First-principles data

Q: What does transition-state theory on optB88-vdW//r²SCAN+rVV10 give for the reaction O-H* + MoCl5 → O-MoCl4* + HCl at a full inhibitor layer of bis(dimethylamino)dimethylsilane (bound by SiMe2(NMe2)2 + H* → SiC4H12N* + C2H7N; 2.0 per nm²), less one molecule per cell, on amorphous TiO2 with 4.1 OH/nm² (1.46 nm² cell, gas at 10 Pa) (remark: not checked against measurements; one patch of a glass that a learned potential made; with estimated vibrations)?
A: The k_B T² d ln k/dT for the reaction from the adsorbed state at 400 °C is 0.97 eV, the log10 of the first-order rate constant for reaction of the adsorbed species, in s⁻¹, at 400 °C is 5.9, the log10 of the back-reaction rate constant in s⁻¹ at 400 °C is 7.7 and the log10 γ (γ = reaction probability per collision) at 400 °C is -0.4.

Task: estimate the rev-vdW-DF2 result for 1L-WS2 on 1L-MoS2 (R-type, AbA CaC) (sites lettered from the bottom, anions in capitals, strained to a common lattice, doped by two symmetric gates, carriers at 300 K, atoms held fixed) (remark: not checked against measurements).
Answer: carrier density in layer 1 from the bottom normalized to the total of 0.3×10¹³ electrons/cm² 0.93, carrier density in layer 2 from the bottom normalized to the total of 0.3×10¹³ electrons/cm² 0.07, carrier density in layer 1 from the bottom normalized to the total of 1×10¹³ electrons/cm² 0.86, carrier density in layer 2 from the bottom normalized to the total of 1×10¹³ electrons/cm² 0.14, carrier density in layer 1 from the bottom normalized to the total of 3×10¹³ electrons/cm² 0.73 and carrier density in layer 2 from the bottom normalized to the total of 3×10¹³ electrons/cm² 0.27

Q: What does r²SCAN+rVV10//rev-vdW-DF2 give for the reaction Cu(dmap)2* + H* → Cu(dmap)* + Hdmap* on Al-terminated θ-CuAl2(001) (Hdmap: 1-dimethylamino-2-propanol, dmap: 1-dimethylamino-2-propoxide) (remark: the same calculation in rev-vdW-DF2 missed its lab check; an earlier saddle may be higher)?
A: The transition-state energy relative to the separately adsorbed reactants is 1.15 eV.

Q: What does PBEsol on r²SCAN+rVV10 geometries give for an anatase-type TiO2–SiO2 superlattice with (001) stacking (3 and 1 cation planes in turn, stress-free, space group C2, the ideal anatase cell's axes a ≤ b) (remark: not checked against measurements)?
A: The mean Born dynamical charge of oxygen in the a direction is -2.66 e, the avg. O Born effective charge (BEC, bb component) is -2.66 e and the Born effective charge along c averaged over all O ions is -2.34 e.

Task: estimate the HSE06 on r²SCAN geometries result for an O atom (bonded to 1 Ga and 2 Zn; 3.27 Å from the defect) at an O vacancy (charge 0; the missing O was bonded to 1 Ga and 2 Zn; nearest metals Zn at 1.7 Å, Ga at 1.9 Å, Zn at 2.5 Å, Zn at 3.3 Å and Ga at 3.8 Å) in amorphous InGaZnO4 with a low mass density of 5.53 g cm⁻³ (remark: such values missed their lab check; a learned potential made the glass; it may ionize in a larger cell).
Answer: C_Q(¹⁷O) 5.30 MHz

Q: What does optB88-vdW//rev-vdW-DF2 give for CH2NH(a) → CH2N(a) + H(a) on the Ru(10-15) facet (remark: not checked against measurements)?
A: The reaction energy with each species adsorbed separately is -0.21 eV.

Q: What does optB88-vdW on rev-vdW-DF2 geometries give for an ordered monolayer of the amine C10H6F17N (R-NH2 → RNH2*, R = 1H,1H,2H,2H-perfluorodecyl) on bare Cu(111) (remark: this kind of calculation missed its lab check)?
A: The grafting density giving the lowest per-molecule energy (of 2.6, 3.04 and 3.64) is 3.04 molecules/nm².

Q: What does r²SCAN + a Boltzmann size-effect model give for MgAu2Ga in P63/mmc ((10-10) top surface, current in that plane and perpendicular to [-12-10], single crystal with fully diffuse surfaces) (remark: not checked against measurements; its bulk resistivity comes from a calculation that missed its lab check)?
A: The electrical resistivity as a 5 nm thin film at 295 K is 42.7 micro-ohm cm, the electrical resistivity as a 10 nm thin film at 295 K is 32.4 micro-ohm cm and the electrical resistivity as a 20 nm thin film at 295 K is 26.2 micro-ohm cm.

Task: estimate the PBE0-D3(BJ)/SMD//B3LYP-D4 result for the aqueous cleavage of the Si-O bond of Si(CH3)2(OH)-OSiH3 (a cluster model of a low-k organosilicate) by H3PO4 (3 further explicit waters, etchant at 1 mol/L, an alternative to the lowest path found, associative path) (remark: this method missed its lab check).
Answer: Δ‡G at 25 °C (greatest increase from the reactants or any preceding local minimum) 105.6 kJ/mol

Task: estimate the r²SCAN+rVV10//rev-vdW-DF2 result for the reaction MoBr4(g) → Mo(s) + 2 Br2(g) (remark: this method missed its lab check, putting depositions too far uphill).
Answer: reaction energy without zero-point or thermal corrections 3.32 eV, reaction free energy at 200 °C with each gas at 1 bar 2.84 eV, reaction free energy at 300 °C with each gas at 1 bar 2.74 eV and reaction free energy at 400 °C with each gas at 1 bar 2.65 eV

Task: estimate the HSE06 on r²SCAN geometries result for an In atom (bonded to 6 O at 2.06 to 2.36 Å) in amorphous In-Ga-Zn oxide (In:Ga:Zn = 2:2:1) (defect-free, quenched sample 7) (remark: such values missed their lab check, which had only other elements; a learned potential made the glass; the sign means little, as η is near 1).
Answer: nuclear quadrupole interaction constant C_Q(¹¹⁵In) -297 MHz

Task: estimate the r²SCAN+rVV10 result for a free-standing HfO2 slab (parent phase: polar orthorhombic Pca21, orientation: (001), cation layers: 6) (polar axis c, 1×2 cell, with 2 × (OH⁻ added on the positive face and H⁺ added on the negative face), doped with 1 N for O and 1 F for O per 52 Å² cell, dopants in the outermost cation layer at the polarization's positive face) (remark: not checked against measurements; includes a lasting rearrangement of the host).
Answer: solution energy (taking up HF and NH3 and giving off H2O) 0.695 eV per N

Task: estimate the rev-vdW-DF2 result for CH2CNC adsorbed on Co/Si-terminated CoSi(100).
Answer: net QTAIM charge on the adsorbate -1.07 e, adsorption-induced work function change at a coverage of one adsorbate per 1.17 nm² 0.09 eV and wavenumber of the stiffest harmonic adsorbate mode 3114 cm^-1

Q: What does r²SCAN+rVV10 give for the etch step (*Si)(*SiF)SiF2 + H(g) → (*Si)SiHF2 + *SiF• (H• breaking the Si-Si chain bond; once the site has reacted with 1 F2) on Si(110) surface with each topmost Si atom bonded to one F atom (1.25 nm² cell) (remark: its k-points omit Γ, so the gap may be too wide)?
A: The pre-reaction highest occupied energy level of the slab with respect to vacuum is -7.08 eV and the lowest unoccupied level of the slab relative to the vacuum level before reaction is -5.07 eV.

Q: What does PBEsol ΔSCF on r²SCAN geometries give for the aluminum–hydrogen complex (Al_Ge–H_i) in diamond-cubic germanium (at the measured lattice, charge 0, atom: Ge with 1 H at 1.59 Å and 3 Ge at 2.43 to 2.44 Å, 1.6 Å from the defect) (remark: such values missed their lab check; one k-point can split like atoms by about 0.3 eV)?
A: The Ge 2p core-electron binding energy shift (ΔCEBE) relative to the pristine lattice is 0.38 eV.

Q: What does PBE0-D3(BJ)//ωB97X-D3(BJ) give for the gas-phase ion-pair formation e⁻ + Sr(allyl) → Sr⁺ + allyl⁻ + e⁻ (remark: not checked against measurements)?
A: The minimum energy thermochemically required for the reaction at 0 K is 6.85 eV.

Q: What does transition-state theory on optB88-vdW//r²SCAN+rVV10 give for the reaction N-H* + Ru(dmpd)2 → N-Ru(dmpd)* + Hdmpd (Ru(dmpd)2 = bis(2,4-dimethylpentadienyl)ruthenium) on AlN(0001), with NH2 on three in four of the top Al atoms and NH3 on the rest (1.00 nm² cell, gas at 10 Pa) (remark: r2SCAN+rVV10 missed its lab check on sticking probabilities; a lower path may exist; the polar slab has an unscreened field)?
A: The k_B T² d ln k/dT for the reaction from the adsorbed state at 250 °C is 2.48 eV, the log10 of the first-order rate constant for reaction of the adsorbed species, in s⁻¹, at 250 °C is -11.2, the log10 of the back-reaction rate constant in s⁻¹ at 250 °C is 7.0 and the log10 γ (γ = reaction probability per collision) at 250 °C is -21.2.

Task: estimate the r²SCAN+rVV10 + transition-state theory with a kT/h prefactor result for DB_Si (Ge2O back-bond configuration) near the Si0.75Ge0.25(001)/SiO2/HfO2 interface (Si0.75Ge0.25 at the in-plane lattice constant of Si) (0.4 Å into the Si0.75Ge0.25 from interface 4, the lower (001) face of Si0.75Ge0.25 against SiO2, total charge 0, reaction: among the atoms of Si-Cl + H2O, a step that breaks Si-Cl and forms Si-O, Hf-Cl and Cl-H) (remark: one path at one site in one model; a more direct path may be much lower; not checked against measurements).
Answer: log10 of the backward rate constant in s⁻¹, including ZPE correction, at 125 °C -5.3 and log10 of the backward rate constant in s⁻¹, including ZPE correction, at 400 °C 2.4

Q: What does r²SCAN-D4/SMD//B3LYP-D4 with no outer waters and a literature proton hydration energy give for the aqueous half-reaction [MoF4(H2O)2] + e⁻ ⇌ [MoF4(H2O)2]⁻ (remark: the same calculation in ωB97M-V/SMD missed its lab check; the method's mean absolute error on like measurements is 0.26 V; a structure keeps a stray imaginary mode)?
A: The E° vs SHE is -0.64 V.

Q: What does RPBE//rev-vdW-DF2 give for atomic Br adsorbed on Mo/Si-terminated tetragonal MoSi2(110) (remark: the same calculation in rev-vdW-DF2 missed its lab check)?
A: The adsorbate binding energy (negative = attractive) is -2.80 eV and the E_f (vs. HBr(g), H2(g)) is -1.20 eV.

Q: What does B2GP-PLYP-D3(BJ)//ωB97X-D3(BJ) give for the gas-phase dissociative ionization e⁻ + RhMe(CO) → Rh(CO)⁺ + CH3 + 2 e⁻ (remark: not checked against measurements)?
A: The minimum energy thermochemically required for the reaction at 0 K is 10.32 eV.

Task: estimate the r²SCAN+rVV10 result for the band of the antisymmetric N-H stretch of weakly hydrogen-bonded NH2 bonded to Si (4 modes per cell) at the reacting site after the step N-H* + MoF6 → N-MoF5* + HF on β-Si3N4(0001) with NH2 and NH coverages of 6.0 and 6.0 nm⁻² (1.5 nm² cell) (remark: such values missed their lab check in r2SCAN+rVV10; the product may have lower forms; rough for a hydrogen-bonded group).
Answer: anharmonic wavenumber ν̃_anh (Morse approximation) 3455 cm^-1

Task: estimate the ωB97M-V/SMD//B3LYP-D4 with no outer waters result for [Ge(C2H4NO2)2(OH)2] in water (octahedral, singlet, ligand bound by 2 amine N and 2 carboxyl O; ligand, in any protonation state: glycinate).
Answer: minimum WBI of the Ge–O bonds to the ligand's carboxyl donor atoms 0.44, highest Wiberg bond index for coordination of the ligand's carboxyl oxygen to germanium 0.45, lowest Wiberg bond order from Ge to the ligand's amine N 0.46, highest Wiberg bond order from Ge to the ligand's amine N 0.47 and Ge–OH Wiberg bond index 0.67

Task: estimate the rev-vdW-DF2 result for an atomic C adlayer on the Sc/Si-terminated ScSi(010) surface (c < a < b) (1.16 nm² cell) (remark: not checked against measurements; the surface itself rearranges; lies above a mixture of thinner and denser layers in rev-vdW-DF2).
Answer: integral formation energy per adsorbate at 6.9 nm⁻², CH4(g)/H2(g) references 2.18 eV and integral formation energy per adsorbate at 8.6 nm⁻², CH4(g)/H2(g) references 2.10 eV